Computed values

Formula & Symmetry & Method & N(EF) [per eV per atom] \\
\hline
Ag6Te2Se & C2/m & r2SCAN & 0.008 \\
ThFe2Si2 & I4/mmm, tetragonal & r2SCAN & 0.48 \\
VGe2 & Fddd & r2SCAN & 0.44 \\
Ni2PtBi6 & P-31m & r2SCAN+rVV10 & 0.42 \\
AgRhAsO6 & P-31c, trigonal & r2SCAN & 0.48 \\
CaLa2Cu3 & P4/mmm & r2SCAN & 0.76 \\
YScGa6 & P-6m2 & r2SCAN & 0.28 \\
Zr2CrCoIr2Al2 & P-4m2 & r2SCAN & 0.28 \\
CaRhBi & Pnma, orthorhombic & r2SCAN & 0.51 \\
Co3CuSb12 & R-3, rhombohedral & r2SCAN & 0.28 \\
Hf2AlSn & P21/m, monoclinic & r2SCAN & 0.44 \\
ScNiGe3 & Cmmm, orthorhombic & r2SCAN & 0.27 \\
Fr3TlAs & Cmcm, orthorhombic & r2SCAN+rVV10 & 0.55 \\
V3Mo2Cr & Cmmm, orthorhombic & r2SCAN & 0.79 \\
MgV4Ir5 & P4/mmm, tetragonal & r2SCAN & 0.68 \\
Sr2AgBi2 & C2/m, monoclinic & r2SCAN+rVV10 & 0.14 \\
MgB & Fmmm & r2SCAN & 0.20 \\
CsNa4Cu3F12 & Im-3, cubic & r2SCAN & 0.76 \\
CuAuGa2 & Imm2, orthorhombic & r2SCAN & 0.26 \\
La6Au5Ga & Immm, orthorhombic & r2SCAN & 0.70 \\
Nb2NiSeS4 & Cmcm, orthorhombic & r2SCAN+rVV10 & 0.21 \\
SrNiAl3 & Pnma, orthorhombic & r2SCAN & 0.38 \\
La4Ga2N & I4/mmm, tetragonal & r2SCAN & 0.60 \\
CePd2Ge & Pnma & r2SCAN & 0.64 \\
V2NiGe & P21/m, monoclinic & r2SCAN & 0.57 \\
Pd5AgAs & P4/mmm, tetragonal & r2SCAN & 0.36 \\
LiPtF6 & R-3, rhombohedral & r2SCAN & 0.54 \\
ReGa3 & P42/mnm, tetragonal & r2SCAN & 0.53 \\
CaCu2Ge2 & I4/mmm, tetragonal & r2SCAN & 0.30 \\
BaCu6P2 & P4/mmm & r2SCAN & 0.29 \\
TiMn5Rh6 & Cmmm, orthorhombic & r2SCAN & 0.55 \\
ScZr2Rh5 & Pbam, orthorhombic & r2SCAN & 0.64 \\